Calculated properties

Q: What does r2SCAN + spin-orbit coupling + Boltzmann transport with a constant mean free path give for Li<sub>2</sub>CuAs (No. 194) (r2SCAN-relaxed structure) (remark: not checked against measurements)?
A: The transverse orbital magnetoresistance Δρ/ρ at Bλ = 100 T nm (averaged over three axes) is 3.1 %, the transverse orbital magnetoresistance Δρ/ρ at Bλ = 1000 T nm (averaged over three axes) is 74 %, the longitudinal orbital MR ratio [ρ(B) − ρ(0)]/ρ(0) at Bℓ = 100 T nm, three-axis mean is 0.14 % and the longitudinal orbital MR ratio [ρ(B) − ρ(0)]/ρ(0) at Bℓ = 1000 T nm, three-axis mean is 1.8 %.

Q: What does r2SCAN give for Zr on Al's site at the superlattice intrinsic stacking fault on (111) in Al3Sc (Pm-3m) (with a shift of 1/3[-1-12])?
A: The magnetic moment of Zr at the site nearest the fault plane is 0.52 μ_B.

Task: estimate the r2SCAN + Boltzmann transport with a constant mean free path result for NaBa<sub>2</sub>O (No. 67) (at the r2SCAN equilibrium geometry, lattice constants ordered a < c < b) (remark: this method missed its lab check; without dispersion, so weakly bound layers or chains may lie too far apart; the bands' parts of the mean Hall coefficient nearly cancel, so unequal scattering could change even its sign).
Answer: ordinary low-field Hall coefficient R<sub>H</sub> for B ∥ a at 295 K (negative for electrons) 5.77 ×10⁻¹⁰ m³/C, ordinary Hall coefficient R<sub>0</sub> at 295 K in a weak field parallel to b (negative for electron-like carriers) -5.98 ×10⁻¹⁰ m³/C, ordinary weak-field Hall coefficient at 295 K with the field along the c axis (negative for electron-like carriers) -5.05 ×10⁻¹⁰ m³/C and directionally averaged low-field Hall coefficient R<sub>0</sub> at T = 295 K -1.76 ×10⁻¹⁰ m³/C

Q: What does PBEsol + defect scattering theory give for nitrogen displaced off-center from the silicon lattice site in TaSi<sub>2</sub> (No. 180) (remark: not checked against measurements)?
A: The orientationally averaged specific residual resistivity (dilute limit) is 66.3 μΩ cm per at.%.